First-principles data

optB88-vdW gives cubic BaZrO3 (space group Pm-3m) (+2.25% shear strain between [001] and [110]) an electron effective mass of 0.50 electron masses.
r2SCAN+D4 gives trigonal CdZn$_{2}$Mg$_{3}$S$_{3}$Se$_{3}$ (space group No. 157) a static dielectric constant of 7.8.
PBEsol gives orthorhombic Co$_{3}$Pd$_{2}$RuSi$_{3}$ (space group No. 38) a lattice constant a of 3.658 Å, a lattice constant b of 10.05 Å, a lattice constant c of 5.963 Å, a density of 8.710 g/cm³ and a mean distance to the nearest neighbour of 2.314 Å.
PBE predicts that rhombohedral BiSb$_{7}$ (space group No. 160) has a lattice constant a of 8.802 Å, a lattice constant c of 11.70 Å, a density of 6.735 g/cm³ and a mean distance to the nearest neighbour of 2.959 Å.